According to r²SCAN+rVV10, SrCs<sub>2</sub>Br<sub>2</sub>Cl<sub>2</sub> (I4/mmm) has a magnitude of the Sr quadrupole coupling constant of 10.0 MHz, a highest NQR transition frequency for Sr of 1.67 MHz, a bromine electric field gradient (V<sub>zz</sub>) of 1.25 ×10²¹ V/m², a η<sub>Q</sub>(Br) of 0.00, a magnitude of the Br quadrupole coupling constant of 9.35 MHz and a highest NQR transition frequency for Br of 4.68 MHz.
According to DFT-r2SCAN, HfMg<sub>2</sub>Sc<sub>5</sub> (I4/mmm) has a magnitude of the Hf quadrupole coupling constant of 374 MHz and a highest NQR transition frequency for Hf of 80.2 MHz.